First-principles data

Cm2MoN4 [Fddd] was studied in DFT-r2SCAN, where its electron DOS effective mass equals 0.43 m0, its N_c at 300 K equals 7e+18 cm^-3, its energy offset of the next same-spin conduction band equals 0.94 eV, its effective mass of holes equals 1.8 m0, its hole DOS mass m_dh equals 3.5 m0 and its VB effective density of states at 300 K equals 1.6e+20 cm^-3.
Cs2Na2USe4 [C2/m] was studied in r²SCAN+rVV10, where its hole effective mass along [010] equals 23 m0.